Simulation summary

According to PBE0-D3(BJ) on r2SCAN+rVV10 geometries, the reaction Si-O + CH3OH → Si-OCH3 + H-O of one molecule with one Si-O bond in glassy La2Si2O7 (at one 1.64 Å bond picked as typical, with the attacked Si bonded to 4 O, and the leaving O to 1 Si and 2 La at angles of 95° and 118° to the bond) (remark: the same calculation in r2SCAN+rVV10 missed its lab check on reaction energies; a learned potential made the glass; other bonds change too; the search is unsure in glasses with a metal; the molecule splits at another bond first) has an energy change on reaction, starting from the free gas and the gas-free glass (negative when favoured) of 1.79 eV.
According to rev-vdW-DF2, Co(CH2CHCH2) adsorbed on Co/Si-terminated CoSi2(110) (remark: this method missed its lab check) has a formation energy referenced to solid Co and gas-phase CH4 and H2 of 1.39 eV.
According to PBEsol, zinc blende AlN with Fe on 16.7% of the cation sites (stress-free, one quasi-random Al40Fe8N48 cell) (remark: the same calculation in HSE06 missed its lab check; an electronic state is unsure) has a calculated bandgap (counting any defect levels) of 0.05 eV.
According to r2SCAN-D4//ωB97X-D3(BJ), the reactant complex of the gas-phase protolysis ScCl3 + CH3C(O)OH → Sc(CH3C(O)O)Cl2 + HCl (singlet) (remark: not checked against measurements) has a relative enthalpy at 298 K (vs. separated reactants) of -167.6 kJ/mol.
According to PBE0-D4//rev-vdW-DF2, the sublimation Ga2(C12H27O4Si)2(Me)4(s) → Ga2(C12H27O4Si)2(Me)4(g) (C12H27O4Si has SMILES CC(C)(C)O[Si]([O-])(OC(C)(C)C)OC(C)(C)C) (molecular crystal, space group Pnn2, 2 formula units per primitive cell, hypothetical packing copied from the Al analogue) (remark: the same calculation in rev-vdW-DF2 missed its lab check on differences between like compounds) has a static sublimation energy without vibrational contributions of 134.1 kJ/mol, a molar enthalpy of sublimation at T = 298 K, taken as the electronic sublimation energy minus 2RT of 129.2 kJ/mol and a DFT-D4 dispersion term in the electronic sublimation energy of 162.2 kJ/mol.
According to ωB97M-V with measured sublimation enthalpies and rev-vdW-DF2's formation energy of the solid, the deposition of MoSi2(s) from MoF5(g) and 39/4 SiH2Cl2(g), releasing 5/4 SiF4(g), 13/2 SiHCl3(g) and 13/2 H2(g) (remark: this method missed its lab check) has a 298 K reaction enthalpy of -9.33 eV.
At the r2SCAN ΔSCF on HSE06 geometries level, a Ga atom (bonded to 1 H at 1.83 Å and 4 N at 1.96 to 2.02 Å; bonded to the added H; 4.2 Å into the GaN from the interface at the N face (000-1) of GaN) at interstitial H (charge -1; 4.9 Å into the GaN from the interface at the N face (000-1) of GaN) in a stack of Al2SiO5-on-GaN heterostructure with (0001) substrate orientation (remark: atoms' shifts narrowly missed their lab check; one small model of the interface) shows a Ga 2p XPS chemical shift relative to the average binding energy inside defect-free GaN of -0.64 eV.
According to r2SCAN, a Ga atom (neighbours O at 1.87, 1.92, 1.96 and 2.08 Å; H at 1.61 Å; nearest metal Zn at 2.86 Å; 1.61 Å from the defect) at an O vacancy with one H 2.5 Å away (charge -1; as H on metal; the missing O was bonded to 2 Ga and 2 Zn; the metals nearest to the vacant site are Zn at 1.6 Å, Ga at 2.1 Å, Ga at 2.2 Å, Zn at 2.4 Å and Ga at 3.6 Å) in amorphous Ga-Zn oxide (Ga:Zn = 2:1) (remark: such values missed their lab check; a learned potential made the glass; metals trap two of the electrons) has a NQCC C_Q for Ga-71 of -21.5 MHz and a quadrupole asymmetry parameter η of 0.76.